{"compound": "Ba2MnSe6Ti(10-10)", "space_group": "P-3m1, trigonal", "system": "18.0 Å film", "method": "DFT (r2SCAN)", "remark": "not the ground state", "total magnetic moment per atom [μB/atom]": 0.29}
{"compound": "Al3CrLa2", "space_group": "P6_3/mmc, hexagonal", "method": "DFT-PBEsol", "calculated band-gap energy [eV]": 0.00}